Within r2SCAN, tetragonal La2PdZn7 (P-4m2, tetragonal) is found to have a nearest neighbours (Zn–Zn) of 2.47 Å, a nearest neighbours (Pd–Zn) of 2.54 Å and a nearest neighbours (La–Pd) of 3.30 Å.
Within r2SCAN, orthorhombic In3Ga8Al3 (Immm, orthorhombic) is found to have a nearest neighbours (Ga–Ga) of 2.62 Å, a nearest neighbours (Ga–Al) of 2.74 Å and a nearest neighbours (In–Ga) of 3.09 Å.
RbCN5O3 (P21/c) was studied in r2SCAN, where its nearest neighbours (N–O) equals 1.23 Å, its nearest neighbours (N–N) equals 1.31 Å, its nearest neighbours (C–N) equals 1.33 Å and its nearest neighbours (Rb–O) equals 2.95 Å.
Within r2SCAN, hexagonal La10Ge3P3 (P-62m, hexagonal) is found to have a nearest neighbours (La–P) of 2.99 Å, a nearest neighbours (La–Ge) of 3.04 Å and a nearest neighbours (La–La) of 3.09 Å.
orthorhombic Y2Ag3Al5 (Ibam, orthorhombic) was studied in r2SCAN, where its nearest neighbours (Ag–Al) equals 2.46 Å and its nearest neighbours (Y–Al) equals 3.18 Å.
Cu4GaSn (Cmcm) was studied in r2SCAN, where its nearest neighbours (Cu–Cu) equals 2.50 Å, its nearest neighbours (Cu–Ga) equals 2.55 Å and its nearest neighbours (Cu–Sn) equals 2.66 Å.
monoclinic Ba3Mg2In4 (C2/m, monoclinic) was studied in r2SCAN, where its nearest neighbours (Mg–In) equals 2.97 Å, its nearest neighbours (Ba–Mg) equals 3.62 Å and its nearest neighbours (Ba–In) equals 3.63 Å.
VWPd4 (P4/mmm) was studied in r2SCAN, where its nearest neighbours (V–Pd) equals 2.68 Å and its nearest neighbours (W–Pd) equals 2.74 Å.